DFT results

Q: What does GGA-PBEsol give for the Ni$_{Fe}$ defect in Fe1 Pd3 (#139) (on 1 of 8 sublattice sites)?
A: The substitution energy is 0.39 eV.

Task: estimate the r2SCAN+rVV10 result for the (110) surface of MgNbRuAl (F-43m) (8.8 Å film) (remark: doubtful: it includes the strain energy of another functional's geometry).
Answer: surface energy 2.23 J/m2

Task: estimate the mBEEF result for Au3 Bi2 Sn2 (#12) (remark: doubtful: it includes the strain energy of another functional's geometry).
Answer: formation energy -0.19 eV/atom

Task: estimate the GGA-PBEsol result for Sc2RhZn (Fm-3m).
Answer: lowest optical phonon at the zone centre (negative if imaginary) 90.35 cm⁻¹

Q: What does r²SCAN give for a (110)-oriented Ta2 Ti1 surface (#139) (t$_{film}$ = 7.0 Å)?
A: The mean distance to the nearest neighbour is 2.738 Å, the distance between the film's outermost nuclei is 4.508 Å and the shortest distance between two atoms is 2.719 Å.

Q: What does r2SCAN+rVV10 give for a (110)-oriented Mo1 Nb2 Ni1 surface (#123) (t$_{film}$ = 6.8 Å)?
A: The density of states within about 0.2 eV of the Fermi level is 0.947 states/eV per atom.

Task: estimate the GGA-PBEsol result for a (110) slab of hafnon (hafnium orthosilicate) (t$_{film}$ = 4.6 Å).
Answer: electron affinity 3.82 eV

Task: estimate the GGA-PBEsol result for Ag2Al2SO3 (C2).
Answer: volume 14.3 Å³/atom

Task: estimate the GGA-PBEsol result for S substituting for Sn in antiperovskite Sr3SnO (Pm-3m) (1 in 8) (remark: doubtful: the moment doesn't fit the electron count, so bands are partly filled on this k-mesh).
Answer: net spin moment of the cell 0.544 μB and largest spin moment on one atom 0.016 μB

Q: What does HSE06 give for a (010)-oriented In3 S6 Sc1 surface (#11) (t$_{film}$ = 3.8 Å)?
A: The theoretical smallest direct gap is 2.677 eV.

Q: What does HSE06 give for a (001)-oriented La2 Sb1 surface (#62) (t$_{film}$ = 10.5 Å) (remark: doubtful: it includes the strain energy of another functional's geometry)?
A: The surface energy is 0.83 J/m2.

Q: What does GGA-PBEsol give for a (10$\bar{1}$0)-oriented Al3 Cr1 La2 surface (#194) (t$_{film}$ = 4.9 Å)?
A: The surface energy is 1.08 J/m2.

Q: What does HSE03 give for a (010)-oriented Al2 Mo1 Ti1 surface (#44) (t$_{film}$ = 8.4 Å)?
A: The density of states within about 0.2 eV of the Fermi level is 0.565 states/eV per atom.

Q: What does r²SCAN give for C1 Mn2 Sc2 Si2 (#139)?
A: The formation energy is -0.56 eV/atom.

Q: What does GGA-PBEsol give for the V$_{Ge}$ (q = 0) defect in Ge2 Mn2 Yb1 (#139) (calculated in a cell of 25 atoms) (remark: doubtful: the average over energy may be far from the value at the Fermi level itself, and can even change the other way)?
A: The density of states within about 0.4 eV of the Fermi level is 2.671 states/eV per atom and the spin polarisation near the Fermi level is -8.86 %.

Task: estimate the r²SCAN result for Al3 As1 In4 P6 (#160).
Answer: lattice constant a 4.065 Å and lattice constant c 69.84 Å